formula & method & remark & result \\
\hline
nickel (001) on a lithium gallate (100) (β-NaFeO2 structure) substrate & r²SCAN+rVV10 & - & interface spacing 1.80 Å \\
film of hexagonal Nb$_{2}$AlC (0001) on triclinic In$_{4}$Sn$_{3}$O$_{12}$ (001) & r²SCAN+rVV10 & - & minimum atom–atom distance between film and substrate 2.02 Å; interface dipole 0.0240 eV \\
cubic ScAuSn (110)/tetragonal tin dioxide (100) & r²SCAN+rVV10 with HSE06 band edges & - & hole barrier from ScAuSn into SnO$_{2}$ 3.62 eV; electron barrier from SnO$_{2}$ into ScAuSn 0.921 eV \\
tetragonal PrSF (001)/cubic germanium (100) & r²SCAN+rVV10 with HSE06 band edges & 4f levels left out & hole barrier from PrSF into Ge -2.46 eV; electron barrier from Ge into PrSF -1.06 eV \\
monoclinic ScAl$_{3}$N$_{4}$ (010) [wurtzite (11-20)]/trigonal silica (10$\bar{1}$0) & r²SCAN+rVV10 with HSE06 band edges & - & hole barrier from ScAl$_{3}$N$_{4}$ into SiO$_{2}$ 2.57 eV; electron barrier from SiO$_{2}$ into ScAl$_{3}$N$_{4}$ -0.256 eV \\
Al$_{0.75}$Ga$_{0.25}$N/aluminum nitride heterojunction, strained to AlN (0001) & HSE06 with spin–orbit coupling & - & electron barrier from Al$_{0.75}$Ga$_{0.25}$N into AlN 0.460 eV; theoretical E$_{g}$(Al$_{0.75}$Ga$_{0.25}$N) 5.04 eV; theoretical E$_{g}$(AlN) 5.64 eV \\
film of cubic titanium cobalt antimonide (100) on monoclinic gallium oxide (100) & r²SCAN+rVV10 & - & ideal work of separation 0.987 J/m²; minimum atom–atom distance between film and substrate 1.94 Å; interface dipole -0.552 eV \\
film of Hf$_{3}$Si$_{2}$ on silicon (001) & r²SCAN with HSE06 band edges & - & n-type Schottky barrier 0.229 eV; p-type Schottky barrier 0.890 eV \\